Simulation summary

free-standing (011) slab of polar orthorhombic (Pca21) HfO2 with 8 cation layers, polar axis c, with 1 × (3 O replaced by 2 N) on each face per 37 Å² cell by one-shot HSE06 on r²SCAN+rVV10 orbitals and geometries (remark: not checked against measurements; the k-mesh can miss a band edge) => electron affinity (polarization's positive face) 1.76 eV, electron affinity (polarization's negative face) 2.45 eV